formula & space group & system & functional & change in volume [%] \\
\hline
InGa6P7 & R3m & at 6 GPa & r2SCAN meta-GGA & -6.059 \\